Computed values

crystal & system & method & remark & result \\
\hline
α-cristobalite SiO2(101) surface with 4.9 single silanol groups per nm² & band of the antisymmetric Si-O stretch of O bonded to two Si (one mode per cell) at the reacting site after the step O-SiH3* + H2O → O-SiH2(OH)* + H2 (earlier: SiH3(NiPr2) binds at O-H and loses NiPr2 as HNiPr2), supercell cross-section 1.6 nm² & r2SCAN+rVV10 & the product may have lower forms & ⟨d⟩ of the stretching bonds 1.613 angstrom; interatomic force constant along the bond axis, from the Cartesian Hessian 27.3 eV/Å² \\
adsorbate-free Si(001)-(2x1) & band of the Ge-Si stretch of SiH3 bonded to Ge (mixed with the motion of the slab's own bonds; one mode per cell) at the reacting site after the step SiH4(g) → SiH3* + H* (at neighbouring atoms of two dimers in one row (bare Ge and bare Ge)), supercell cross-section 2.4 nm² & DFT (PBEsol) & the product may have lower forms & ⟨d⟩ of the stretching bonds 2.374 angstrom \\
β-Si3N4(0001) (NH2: 6.0 nm⁻², NH: 6.0 nm⁻²) & band of the symmetric N-H stretch of weakly hydrogen-bonded NH2 bonded to Si (9 modes per cell), supercell cross-section 1.5 nm² & r2SCAN+rVV10 & - & ⟨d⟩ of the stretching bonds 1.011 angstrom; interatomic force constant along the bond axis, from the Cartesian Hessian 41.8 eV/Å²; H-bond length d(H···N) 2.24 angstrom \\
otherwise H-terminated Ge(110) & band of the Ge-H stretch of GeH bonded to three Ge (2 modes per cell) at the reacting site after the step SiH3CH3(g) → SiH2CH3* + H* (at two bonded surface atoms (bare Ge and bare Ge)), supercell cross-section 1.4 nm² & DFT (PBEsol) & the product may have lower forms & ⟨d⟩ of the stretching bonds 1.554 angstrom \\
surface-hydroxylated α-Al2O3(0001) with bridge-bonded OH at an areal density of 15.3 nm⁻² & band of the Mo-F stretch of F bonded to Mo (mixed with the bend of OH bonded to two Al; the lower in wavenumber of 2 such; one mode per cell) at the reacting site after the step O-H* + MoF6 → O-MoF5* + HF, supercell cross-section 1.4 nm² & r2SCAN+rVV10 & the product may have lower forms & ⟨d⟩ of the stretching bonds 1.891 angstrom; interatomic force constant along the bond axis, from the Cartesian Hessian 18.0 eV/Å² \\
Si0.5Ge0.5(100)-(2×1), with one H on each dimer atom & band of the Si-Si stretch of Si bonded to three C and Si (mixed with the motion of the slab's own bonds; one mode per cell) at the reacting site after the step Si-H* + SiMe3(NMe2) → Si-SiMe3* + HNMe2, 1.2 nm² cell & rev-vdW-DF2 & one random arrangement of the alloy; the product may have lower forms & ⟨d⟩ of the stretching bonds 2.374 angstrom \\